V_N–O complex near the Si(001)/Si₂N₂O interface, in the silicon, 0.2 Å away from interface 1 by DFT-HSE06 (remark: one site in one model; the defect moves or rebonds away from this site; not checked against measurements) → energy required to remove the O atom to a free neutral atom at fixed defect charge +1 7.80 eV, binding energy referenced to a single O atom in vacuum (p-type limit with EF at the Si VBM, positive for exothermic binding) 7.80 eV, binding energy relative to an isolated O atom with the Fermi level at Si midgap (positive = bound) 7.80 eV